CuPd(HCO₃)(NO₃)₃ in P2₁, no. 4
functional: r²SCAN+U+rVV10
formation energy: -0.62 eV atom⁻¹